According to r2SCAN, Zr₅Al₂C₃ [R3̄m, No. 166] has an energy of formation of -0.81 eV per atom. According to HSE06, ZrRhSb [F4̄3m, No. 216] has an energy of formation of -1.29 eV per atom. At the r2SCAN level, CdGaPS [R3m, No. 160] shows an energy of formation of -0.63 eV per atom. At the r2SCAN level, Ca₃HgO₄ [Pmmn, No. 59] shows an energy of formation of -2.42 eV per atom. At the r2SCAN level, chalcopyrite AuInTe₂ shows an energy of formation of -0.29 eV per atom. According to HSE06, ordered Ta₀.₅Nb₀.₅O₂ [P2₁, No. 4] has an energy of formation of -2.69 eV per atom. At the r2SCAN level, Pb₂Ti₃O₈ [Cm, No. 8] shows an energy of formation of -2.68 eV per atom. At the r2SCAN+rVV10 level, LiBeAs [P4/nmm, No. 129] shows an energy of formation of -0.58 eV per atom.